Tl2B2Se7 (C2/c, No. 15) by r2SCAN+rVV10 → Vzz at the Tl nucleus 4.37 ×10²¹ V/m², η of the EFG at Tl 0.35, Vzz at the B nucleus 0.168 ×10²¹ V/m², η of the EFG at B 0.71, B quadrupolar coupling magnitude 0.165 MHz, highest B NQR frequency 0.089 MHz
Li2YAtO6 (R-3, No. 148) by r2SCAN → ΔEf -1.76 eV per atom
Co3Rh2Pt2 (C2/m) by r2SCAN → computed E_gap 0.00 eV
Cu5(NH3)4(CN)6 (P21/c) by r2SCAN+rVV10 shifted to the HSE06 gap → refractive index extrapolated to infinite wavelength 1.82, electronic contribution to the dielectric constant 3.31, index of refraction at 589 nm 1.87, zero-frequency electronic birefringence Δn(0) 0.287, birefringence at 589 nm 0.308, Abbe value 25
K2Li12Te7 (P-3) by r2SCAN → electron DOS mass mde 2.2 m_0, conduction-band effective DOS at 300 K 7.9e+19 cm^-3, energy separation between the two lowest conduction bands 0.11 eV, effective mass of holes 0.96 m_0, density-of-states mass md* for holes 2.7 m_0, effective density of states in the valence band at 300 K 1.1e+20 cm^-3
Cs2RbAl3F12 (R-3m, No. 166) by r2SCAN → closest Al–F contact distance 1.75 Å, closest Rb–F contact distance 2.71 Å, closest Cs–F contact distance 2.98 Å
Ti3NSe (Cmcm, No. 63) by r2SCAN → energy width ΔE of the hyperbolic window 0.00 eV, average imaginary part of the interband relative permittivity (800–2500 nm) 40
CaLaNiZn (Amm2) by r2SCAN → La quadrupolar coupling magnitude 20.0 MHz, highest La NQR frequency 4.18 MHz, Vzz at the Ni nucleus -5.83 ×10²¹ V/m², η of the EFG at Ni 0.62, Ni quadrupolar coupling magnitude 22.8 MHz, highest Ni NQR frequency 12.1 MHz
Ti6N (P-31m, No. 162) by r2SCAN → mean atoms-in-molecules (AIM) basin volume for Ti 16.0 Å3, mean atoms-in-molecules (AIM) basin volume for N 11.4 Å3
C2H12F4N2O2V (P21, No. 4) by r2SCAN+U+rVV10 → net magnetization 0.04 μB/atom
Rb4Ni3F10 (I4/mmm) by r2SCAN+U → energy above hull (E_hull) 0.0 meV atom⁻¹, ρ 4.70 g cm⁻³
KIn2PuI6 (R3, No. 146) by r2SCAN+rVV10 → computed E_gap 0.79 eV
Sr2PdAg3 (Pmm2, No. 25) by r2SCAN → ΔEf -0.35 eV per atom
C14H15BrO (P21) by r2SCAN+rVV10 → mean atoms-in-molecules (AIM) basin volume for C 9.9 Å3, mean atoms-in-molecules (AIM) basin volume for H 6.6 Å3, mean atoms-in-molecules (AIM) basin volume for O 17.0 Å3, mean atoms-in-molecules (AIM) basin volume for Br 35.2 Å3
Ca6Au3Zn (P21/m) by r2SCAN → Fermi-level density of states g(EF) in the presence of SOC 0.60 per eV per atom
Zr4P3S (R-3m, No. 166) by r2SCAN → Zr 4d PDOS at EF (states/eV/Zr atom) 0.70, P 3p PDOS at EF (states/eV/P atom) 0.077, S 3p PDOS at EF (states/eV/S atom) 0.12